{"formula": "aqueous [MnO4]²⁻", "case": "tetrahedral, doublet", "xc": "B3LYP-D4/C-PCM with no outer waters", "manganese–oxo bond distance [Å]": 1.642}
{"formula": "water-solvated [MnO2(OH)2] complex", "case": "tetrahedral, doublet", "xc": "B3LYP-D4/C-PCM with no outer waters", "manganese–oxo bond distance [Å]": 1.563, "bond length R(Mn–OH) [Å]": 1.746}